## CoAl6, (001)-oriented film, film thickness ~13 Å
PBE results
work function Φ: 4.03 eV

## delta′-Ti2N
LDA results
density of electronic states g(E) within roughly 0.2 eV on either side of the Fermi level: 0.421 states/eV per atom

## GaSe, Pb substituting for Ga in a sheet, under +2% of biaxial strain in its plane, 1 in 18
PBE results
work function Φ: 4.48 eV

## AgCu2Sn (space group P-6m2), (11-20) surface plane, thickness t = 6.1 Å
r2SCAN results
remark: doubtful: the cells may differ in a second way, such as a distortion that only some of them made, so their differences needn't come from the stated change
E_surf: 0.90 J/m2

## trigonal Te, (0001) surface plane, thickness t = 10.0 Å
HSE06 results
computed band gap: 0.00 eV
experiment: bulk Te (hexagonal, P3121): band gap = 0.33 eV

## Ti2HfCN2 (space group C2)
PBE+D3(BJ)-ATM results
computed band gap: 0.00 eV

## TaWMo2Se8, sheet
rVV10 results
remark: doubtful: it includes the strain energy of another functional's geometry
E_f: -0.44 eV per atom

## SiGe (space group Cm), neutral Ge vacancy (site 6 of 6), cell size N_atoms = 36
LDA results
average displacement of first-nearest-neighbor atoms away from the defect site: -0.319 Å
largest displacement of a host atom: 0.453 Å

## Al2Se3 (space group Cc), (010) surface plane, thickness t = 6.7 Å
r2SCAN results
E_surf: 0.12 J/m2

## TiCrN2 (space group P4/mmm)
PBEsol results
net spin moment: 0.59 μ_B/atom

## GeSi3O8 (space group C2/m)
HSE06@PBE results
computed largest spacing between adjacent energy levels near the Fermi level: 5.918 eV
computed electronic gap between occupied and empty levels: 5.918 eV

## SnGe3Si2N8 (space group Pm), neutral N vacancy (site 3 of 8), supercell size: 42 atoms, reference: pure elements
PET-OMat-S (machine-learned potential) results
energy of formation: 3.74 eV